Computed values

Formula & System & Theory & C_Q(⁶⁹Ga) [MHz] & Voronoi spin population of the atom [electrons] \\
\hline
GaN & vacancy–In defect pair (V_N–In_Ga), charge +2, spin 1/2, about Cs symmetry, nucleus: Ga with 3 N at 1.88 to 1.89 Å, 3.32 Å from the atom with the most spin, mean of 2 alike & r2SCAN on HSE06 geometries & 87.0 & 0.111 \\
monoclinic Ga2O3 & Fe–Ca defect pair (Fe_Ga–Ca_Ga), charge -1, spin 5/2, on the Ga site with 6 O at a mean 2.00 Å and the Ga site with 6 O at a mean 2.00 Å, about C1 symmetry, nucleus: Ga with 4 O at 1.80 to 1.86 Å, 3.33 Å from the atom with the most spin & r2SCAN on HSE06 geometries & -14.4 & 0.013 \\